Simulation summary

At the r2SCAN+rVV10 level, AgInZrS4 in P4122 shows a theoretical energy gap of 1.14 eV.
According to r2SCAN, MnAuHg in Amm2 has an enthalpy of formation of -0.14 eV atom⁻¹.
At the r2SCAN+rVV10 level, LiHg2Cd8RuS12 in P1 shows an enthalpy of formation of -0.60 eV atom⁻¹.
At the r2SCAN level, La2Au5Ge3 (130) in Ibam shows an E_vac − EF of 4.14 eV.
According to r2SCAN+rVV10, AcCuSb2 in I4/mmm has an average volume per atom of 26.5 A^3/atom.
According to r2SCAN, Mn2FeOs2Ir (100) in Pmma (slab: large) has an E_ads(N) from r2SCAN of -1.38 eV, an E_ads(O) from r2SCAN of -0.78 eV and a r2SCAN adsorption energy of N relative to that of O of -0.59 eV.
According to HSE06, Na6O2Te in Pbam has a net magnetic moment μ of 0.00 μB/atom.
At the r2SCAN level, Hf9GeSi4 in I4/mcm shows a net magnetic moment μ of 0.00 μB/atom.
According to r2SCAN, Ni2RuWRe2O12 in Cmmm has an incompressibility of 211 GPa.
According to r2SCAN, a neutral Ti monovacancy in Ti2Ag2Al in I4/mmm has a total magnetic moment change ΔM upon vacancy formation of 3.16 μ_B.
At the r2SCAN level, ThHfO4 in P2/c shows an average volume per atom of 13.6 A^3/atom.
According to r2SCAN, BeSc2S4 in Pnma has a shear modulus G of 43 GPa and an elastic modulus (E) of 109 GPa.
At the r2SCANh level, In2GeS4 in C2/m shows an enthalpy of formation of -0.56 eV atom⁻¹.
At the derived from HSE06, and from the study of self-trapping (r2SCAN+rVV10, with the carrier's self-interaction removed), with any spin-orbit correction level, Ga(OH)2Cl in C2/c shows a theoretical energy gap, corrected for any spin-orbit coupling, minus the depth of the self-trapped hole (STH) state measured from the VBM of 3.34 eV.
According to r2SCAN, TaNb38O40 in P4 has an enthalpy of formation of -2.21 eV atom⁻¹.
At the r2SCAN level, CsIr2As2 in I4/mmm (face: (0 0 1)) shows an A({001})/A_total from the Wulff construction of 48 %.